Calculated properties

r²SCAN+rVV10 gives a shorted capacitor of polar (Pca21) Hf0.5Zr0.5O2 (001) between Si-ended CoSi2(001) electrodes (8 cation planes thick, ordered alloy, fluorite-type CoSi2 strained to fit the film, abrupt single-domain model, polarization counted from cubic fluorite, with 1/2 O removed for each outermost cation at its top interface, polarized toward the top interface, planes counted from the interface that the polarization points away from) (remark: not checked against measurements; the electrode is strained by up to 5.1%) a layer-averaged cation Bader charge (cation layer 1) of 2.58 e, a layer-averaged cation Bader charge (cation layer 2) of 2.67 e, a layer-averaged cation Bader charge (cation layer 3) of 2.67 e, a layer-averaged cation Bader charge (cation layer 4) of 2.67 e, a layer-averaged cation Bader charge (cation layer 5) of 2.67 e and a layer-averaged cation Bader charge (cation layer 6) of 2.67 e.
PBEsol on r²SCAN geometries predicts that Ge migration by the vacancy mechanism in IrAl (Pm-3m) (on Al's site, paired with a vacancy of Al) (remark: the same calculation in r2SCAN missed its lab check; an upper bound) has a diffusion activation energy at constant vacancy concentration of 2.08 eV.
LDA gives few-layer WSe2 (N = 6) with AbA BcB CaC BcB CaC BcB stacking (sites lettered from the bottom, anions in capitals) (remark: not checked against measurements; the LDA lacks long-range dispersion) a binding energy per pair of adjacent layers of 12.44 meV/Å².
r²SCAN ΔSCF on r²SCAN+rVV10 geometries gives a C atom (in C12H29N3Ta; bonded to 2 H, N and C; one of 4 alike) of the adsorbed product of the step O-H* + Ta(NtBu)(NEt2)3 → O-Ta(NtBu)(NEt2)2* + HNEt2 on a-HfO2 (6.7 OH/nm²) (coverage 0.84 per nm²) (remark: not checked against measurements; one small patch, and a learned potential made the glass; the product may have lower forms) a core-level C 1s binding-energy shift (relative to C bonded to 2 H, N and C in gaseous Ta(NtBu)(NEt2)3, a mean over 6 such atoms) of -0.84 eV, an initial-state part of the C 1s shift (relative to C bonded to 2 H, N and C in gaseous Ta(NtBu)(NEt2)3, a mean over 6 such atoms) of -0.13 eV and a final-state (screening) part of the C 1s shift (relative to C bonded to 2 H, N and C in gaseous Ta(NtBu)(NEt2)3, a mean over 6 such atoms) of -0.71 eV.
CCSD(T)//ωB97X-D3(BJ) predicts that the gas-phase dissociative ionization e⁻ + TaEtCl4 → TaEtCl3⁺ (rearranged) + Cl + 2 e⁻ (remark: not checked against measurements) has a thermochemical threshold at 0 K of 10.54 eV.
PBEsol on HSE06 geometries predicts that the Cl_C–C_Si center in 4H-silicon carbide (4H polytype, charge +2, spin 1/2, on the hexagonal site of Si and the quasi-cubic site of C, about Cs symmetry, nucleus: C with 3 C at 1.56 to 1.57 Å, part of the defect and with the most spin) has an isotropic HFCC for ¹³C of 60.7 MHz, a b(¹³C) (where A∥ = a + 2b) of 48.3 MHz and a Voronoi spin population of the atom of 0.450 electrons.
HSE06 predicts that the Pt_La defect in cubic lanthana (Ia-3) (on the 24d site with 6 O neighbours at a mean 2.45 Å, with the pure elements as reservoirs) (remark: a hybrid suits this metal reservoir poorly; not checked against measurements) has a midgap formation energy of 8.77 eV, a preferred defect charge q with the electron chemical potential at mid-gap of -1 e, a defect formation energy of the +3 charge state for EF at the valence band edge of 5.70 eV, a defect formation energy of the +2 charge state for EF at the valence band edge of 6.35 eV, a defect formation energy of the +1 charge state for EF at the valence band edge of 7.65 eV and a defect formation energy of the 0 charge state for EF at the valence band edge of 9.35 eV.
r²SCAN + T-matrix and Boltzmann transport gives W on C's site in C (Fd-3m) (charge +2, W relaxed off the site, no free-carrier scattering, 1e20 defects/cm³) (remark: this method missed its lab check on dopants that give free carriers) a κL reduction at room temperature of 86 % and a Δ(1/κ) at room temperature of 2.7 m K/kW.
PBEsol + Landauer transport predicts that the fcc Rh Σ11 (113)[1-10] symmetric tilt GB with Mo at the boundary (substituting for Rh, 1.19 solute atoms per nm²) (remark: the same calculation in r2SCAN missed its lab check on pure metals' clean boundaries; the solute hardly binds there; the solute's site lies off the boundary plane; may not be converged) has a ΔγGB (specific resistance change from the clean GB) of 0.039 fΩ m², an ASR (area-specific resistance) of 0.240 fΩ m², a mean probability of electron backscattering at the interface of 36.0 % and an area-normalised Landauer conductance, G/A of 1.502 ×10¹⁵ S/m².
r²SCAN + T-matrix and Boltzmann transport predicts that the Cr_Al defect in wurtzite aluminum nitride (P63mc) (neutral, 3 unpaired electrons, 1e20 defects/cm³, 300 K, relaxation-time approximation) (remark: this method missed its lab check; leaves out scattering by the defect's spin or reorientation) has a frequency below which phonons carry 50% of the heat of 4.4 THz and a phonon mean free path at 50% cumulative thermal conductivity of 97 nm.
PBEsol + Landauer transport gives fluorite CoSi2 Σ9 (221)[1-10] symmetric tilt grain boundary with P replacing Co (2.36 solute atoms per nm²) (remark: the same calculation in r2SCAN missed its lab check on pure metals' clean boundaries; the solute hardly binds there; the solute's site lies off the boundary plane; may not be converged) a ΔγGB (specific resistance change from the clean GB) of 0.060 fΩ m², an ASR (area-specific resistance) of 1.96 fΩ m², a mean probability of electron backscattering at the interface of 61.6 % and an area-normalised Landauer conductance, G/A of 0.3148 ×10¹⁵ S/m².
r²SCAN+rVV10 predicts that the reaction O-WF5* + H2Se → O-WF4(SeH)* + HF (co-reactant's ligand exchange; following O-H* + WF6 → O-WF5* + HF; the grafted W is bonded to one O of the surface) on α-cristobalite SiO2(101) with 4.9 single silanols per nm² (1.63 nm² cell) (remark: charges from the smooth valence density) has a net Bader charge of the reacting O at the TS of -1.45 e, a net Bader charge of the reacting W at the TS of 3.15 e, a net Bader charge of the reacting F at the TS of -0.74 e and a net Bader charge of the reacting Se at the TS of -0.22 e.
HSE06 gives Y on Hf's site next to Y on Hf's site in HfSiO4 (I41/amd) (in its lowest form at each charge) (remark: the pair may not be bound; not checked against measurements) an ε(2-/-) − Ev of 0.80 eV, a ∂(ε(-1/-2) − E_VBM)/∂P of 1 meV/GPa and a d[EC − ε(-1/-2)]/dP of 23 meV/GPa.
r²SCAN+rVV10 predicts that one HCl molecule in Si36F8O68 model of FSG (SiOF) containing 7 atom % F (at one cell's bottleneck, in a ring of 10 Si and 10 O atoms, centred 1.74 Å from the nearest atom of the undisturbed glass, closest contact H to O 1.82 Å) (remark: the glass is a bond-switching model) has a jump distance of 2.7 Å, a maximum net host-atom displacement Δr_max for the jump of 1.6 Å, a single-hop migration barrier from the shallower site (coarser settings) of 0.24 eV and a single-jump Ea from the more stable side (coarser settings) of 0.32 eV.
r²SCAN-D4/SMD//B3LYP-D4 gives H3PO4-induced splitting of Ge(OH)3-OGe(OH)3 (GeO2 model cluster) at its Ge–O bond under aqueous conditions (1 further explicit water, etchant at 1 mol/L, associative path) (remark: this method missed its lab check) an effective activation Gibbs energy at 25 °C (maximum rise above the lowest preceding minimum, reactants included) of 36.7 kJ mol⁻¹ and a log10(k_Eyring/s⁻¹) per bond at 25 °C with 1 mol/L etchant of 6.4.
LDA predicts that cubic rocksalt (B1) AlN with strontium and hafnium substituting 4.17% and 4.17% of the cations, respectively (stress-free, one quasi-random Al44Sr2Hf2N48 cell) (remark: not checked against measurements) has an a-axis length of 4.102 Å.
ωB97X-D3(BJ) predicts that the TS of the ligand exchange SiHCl3(g) + BBr3(g) → SiHBrCl2(g) + BBr2Cl(g) (singlet path) has a length of the forming B–Cl bond of 1.95 Å and a Mayer bond index for the forming B-Cl bond of 0.81.
r²SCAN on HSE06 geometries gives the Mn_Ga–As_N center in wurtzite gallium(III) nitride (P63mc) (charge 0, spin 2, about C3v symmetry) a net unpaired spin on all arsenic atoms combined of -0.15 electrons, a net unpaired spin on all gallium atoms combined of 0.10 electrons, a net unpaired spin on all manganese atoms combined of 3.79 electrons and a net unpaired spin on all nitrogen atoms combined of 0.26 electrons.
r2SCAN gives an O atom (bonded to 2 In and 1 Zn at 2.00 to 2.10 Å) in amorphous In-Zn oxide (In:Zn = 5:1) (defect-free, quenched sample 4) (remark: such values missed their lab check; a learned potential made the glass) a ¹⁷O quadrupole coupling C_Q (eQV_zz/h) of 3.33 MHz and an electric-field-gradient (EFG) asymmetry η of 0.38.
RPBE on r²SCAN geometries gives Hf_Ir substitutional defect in amorphous Ir45Ta55 (mean over sites) (remark: not checked against measurements; a learned potential made the glass; only 2 sites gave a value) an E_f of the substitutional defect relative to bulk Hf and bulk Ir of 0.90 eV.
BEEF-vdW on rescaled rev-vdW-DF2 geometries gives Sb in place of one Ti atom 0.4 Å below the Si/Ti-terminated TiSi(210) surface (axes b < c < a, Sb relaxes off the site) (remark: the same calculation in rev-vdW-DF2 missed its lab check on pure metals) a substitution energy of Sb for Ti (Sb referenced to gas-phase SbH3 minus 3/2 H2, Ti to solid Ti) of 0.64 eV and a ΔE_seg (this site minus the equivalent site at 5.1 Å depth) of -3.03 eV.
rev-vdW-DF2 predicts that loss of H from N(CH3)2* giving CH3NCH2* + H* on Si-terminated MnP-type RhSi(011), axes b < a < c, pre-dosed with 12.6 Si per nm² (1.58 nm² cell) (remark: this method missed its lab check on clean surfaces' barriers; the surface itself rearranges; the search may have missed a lower arrangement of the layer; the barrier may be too low, as DFT didn't follow the whole path) has an intrinsic activation energy of the surface step, from the adsorbed reactant of 1.06 eV, a reverse activation energy relative to the separately adsorbed products of 1.36 eV and a difference in gas-referenced transition-state energy between the covered and clean surfaces (covered − clean) of 0.32 eV.
B3LYP-D4/C-PCM predicts that the first transition state in the aqueous cleavage of the Si-O bond of Si(CH2NH2)(OH)2-OSiH3 (a cluster model of a low-k film or a silane's monolayer) by H3PO4 (3 further explicit waters, etchant at 1 mol/L, associative path; at this point: Si-O forms) has a Si–O distance to the leaving group of 1.688 Å, a magnitude of the imaginary wavenumber of 114 1/cm, a length of the forming Si–O bond of 2.272 Å and an angle of the bond being formed to the leaving-group bond of 174 degrees.
RPBE//r²SCAN+rVV10 gives Ag(111) + 10.4 Br/nm² (adsorbed on the bare surface) (0.86 nm² cell) (remark: a rebuilt layer, which a real surface needn't reach; r2SCAN+rVV10 missed its lab check on level shifts) a vacuum level relative to the Fermi level of 5.89 eV and a ΔΦ relative to the unmodified surface of 1.63 eV.